Calculated properties

1. amorphous SiO2 with 4.1 OH per nm², band of the Si-O stretch of OH bonded to Si (the lower in wavenumber of 2 such; one mode per cell) at the reacting site before the step O-H* + O-Hf(C5H5)(NMe2)2* → (O)2Hf(C5H5)(NMe2)* + HNMe2 (earlier: HfCp(NMe2)3 binds at O-H and loses NMe2 as HNMe2), 1.5 nm² cell: PBEsol (remark: not checked against measurements; one small patch, and a learned potential made the glass) infrared band strength per cell for out-of-plane polarisation 1.6 km/mol